Calculated properties

CdZnTe2 (Pmc21) by sX-LDA -> calculated energy band gap 1.49 eV